[rev-vdW-DF2] AlH(CH₃) on aluminum-terminated γ-TiAl(110) with a pre-existing iodine coverage of 7.3 atoms per nm², surface cell area 1.37 nm² (remark: the surface itself rearranges; an adsorbed state may be short-lived; the layer has a lower arrangement that the search missed; the search may have missed a lower arrangement of the layer; may include a further rebuilding of the surface): shortest H-Al distance (adsorbate H, surface Al) = 1.75 Å, d_Al–C of the adsorbed species = 1.95 Å, d_C–H of the adsorbed species = 1.10 Å, d_Al–H of the adsorbed species = 1.67 Å
[HSE06 hybrid DFT] cubic diamond (C), point defect Znᵢ, using elemental reference phases for the atomic chemical potentials (remark: a lower state may be missing; not converged with the cell's size; not checked against measurements): formation energy in the -1 charge state with the Fermi level at the valence band maximum = 21.64 eV
[HSE06 on r2SCAN geometries] InGaZnO₄ in the amorphous phase, O atom (bonded to 1 In and 2 Zn; 3.32 Å from the defect) at an O vacancy (charge +2; the missing O was bonded to 4 Zn; nearest metals Zn at 2.3 Å, Zn at 2.4 Å, Zn at 2.4 Å, Zn at 3.3 Å and Zn at 3.4 Å) (remark: such values missed their lab check; a learned potential made the glass; the sign means little, as η is near 1): ¹⁷O quadrupolar coupling constant C_Q = 4.38 MHz
[r2SCAN+rVV10] AlN (101̄0) surface, OH:Al = 1:1 and H:N = 1:1 in the top layer, OH on Al and H on N, reaction O-H* + Ti(NMe2)4 → O-Ti(NMe2)3* + HNMe2 (first ligand exchange), 0.93 nm² surface cell (remark: this method missed its lab check on barriers; a lower path may exist; other bonds change too): reverse barrier from the adsorbed products = 0.54 eV
[rev-vdW-DF2] otherwise Cl-terminated Si(001)-2×1, band of the antisymmetric As-Cl stretch of Cl bonded to As (one mode per cell) at the reacting site after the step AsCl3(g) → AsCl2* + Cl* (at the two atoms of one dimer (bare Si and bare Si)), cell area 2.4 nm² (remark: not checked against measurements; the product may have lower forms): absolute IR intensity A per cell (E-field perpendicular to the surface) = 0.8 km/mol
[r2SCAN ΔSCF on HSE06 geometries] SiO₂ on the (110) surface of Si₀.₇₅Ge₀.₂₅ constrained in plane to the silicon lattice, Si atom (bonded to 2 O at 1.60 to 1.62 Å, 1 Cl at 2.03 Å and 1 Si at 2.32 Å; bonded to the added Cl; 1.3 Å into the amorphous SiO2 from the interface) at a Si dangling bond (backed by two O and one Si) with added Cl (charge 0; 1.8 Å into the amorphous SiO2 from the interface) in a stack (remark: atoms' shifts narrowly missed their lab check; one small model of the interface; the frozen core made Si's shifts 12% too large in test molecules; includes this model's interface dipole): Si 2p binding energy shift referenced to the average in the interior of defect-free Si₀.₇₅Ge₀.₂₅ = 2.59 eV
[HSE06 on r2SCAN geometries] amorphous indium zinc oxide with an atomic In:Zn ratio of 1:2, O atom (bonded to 2 In and 3 Zn; 2.96 Å from the defect) at interstitial H (charge -1; as H on metal; nearest metals Zn at 1.6 Å, Zn at 1.7 Å, In at 2.8 Å, Zn at 2.8 Å and Zn at 3.3 Å) (remark: such values missed their lab check; a learned potential made the glass; usually not the lowest form at this charge): ¹⁷O quadrupolar coupling constant C_Q = -3.28 MHz
[ωB97M-V/SMD//B3LYP-D4] reaction of SiH₂(GeH₃)–GeH₃ (model compound for SiGe) with HF and the H₃O⁺ ion that cleaves the Si–Ge linkage in water, with 3 extra water molecules treated explicitly, 1 mol L⁻¹ preassembled etchant, via an associative pathway (remark: this method missed its lab check; ωB97M-V's barriers for Ge and SiGe are far above those from measured etch rates): Gibbs free energy barrier at 25 °C (largest rise from the reactants or any preceding minimum) = 128.7 kJ/mol, log10 of the Eyring rate constant per bond (s⁻¹) at 25 °C and 1 M preassociated etchant = -9.8